rev-vdW-DF2 predicts that the RuAl(100) surface reaction AlH(N(CH3)3) → AlH + N(CH3)3 (Al termination, all species adsorbed) (remark: this method missed its lab check; no saddle was found on the path) has an energy of the proposed path's top above the adsorbed reactant of 0.24 eV.